DFT results

Q: What does r²SCAN+rVV10 give for WS₂, 6 layers, stacking AbA BcB AbA BcB CaC AbA (site order: bottom to top, uppercase = anion) (remark: not checked against measurements)?
A: The V_5 − V_4 (mean electrostatic potential at each layer's atoms, layers numbered from the bottom) is -55.4 mV, the upward e⁻ transfer (layer 4 → layer 5) is 1.69 ×10¹² cm⁻², the V_6 − V_5 (mean electrostatic potential at each layer's atoms, layers numbered from the bottom) is -60.6 mV and the upward e⁻ transfer (layer 5 → layer 6) is 1.70 ×10¹² cm⁻².

Task: estimate the r²SCAN+rVV10 result for a 6-layer stack of BN in Ab Bc Ab Bc Ca Ab stacking (site order: bottom to top, uppercase = anion) (remark: not checked against measurements).
Answer: V_5 − V_4 (mean electrostatic potential at each layer's atoms, layers numbered from the bottom) 122.2 mV, upward e⁻ transfer (layer 4 → layer 5) -3.20 ×10¹² cm⁻², V_6 − V_5 (mean electrostatic potential at each layer's atoms, layers numbered from the bottom) 93.7 mV and upward e⁻ transfer (layer 5 → layer 6) -2.94 ×10¹² cm⁻²

Task: estimate the r²SCAN+rVV10 result for a stack of 5 MoSe₂ monolayers in AbA BcB CaC BcB AbA order (site order: bottom to top, uppercase = anion) (remark: not checked against measurements).
Answer: V_5 − V_4 (mean electrostatic potential at each layer's atoms, layers numbered from the bottom) 40.6 mV and upward e⁻ transfer (layer 4 → layer 5) -1.42 ×10¹² cm⁻²